Computed values

## InBAl6N8 (space group P3m1)
HSE06 results
calculated E_gap: 2.3 eV

## Ca2LaAlN (space group P4/mmm)
HSE06 results
calculated E_gap: 0.0 eV

## CoAu2CuSn2 (space group Immm), uniaxial [100] strain of -1.5%
AM05 results
remark: not the ground state
calculated E_gap: 0.0 eV

## Ca2NiP (space group Amm2)
HSE12s results
calculated E_gap: 0.0 eV

## TiGa2Al3 (space group P-4m2)
HISS results
calculated E_gap: 0.0 eV

## K2PbI4 (space group C2/m)
HSE06 results
calculated E_gap: 3.2 eV

## SnCO2Cl (space group C2/m)
LMBJ results
calculated E_gap: 3.4 eV

## InGeSn4Te6 (space group C2/m)
PBEsol results
calculated E_gap: 0.0 eV

## CaF2-type NiSi2, biaxial ε_∥ = +1.5%, (110) plane
PBEsol results
calculated E_gap: 0.0 eV

## SrLaAuGa (space group F-43m)
MS-PBEl results
calculated E_gap: 0.0 eV

## Ba2Co3IrAs4 (space group C222)
r²SCAN results
calculated E_gap: 0.0 eV

## ScNb2Si (space group P4/mmm)
HSE06 results
calculated E_gap: 0.0 eV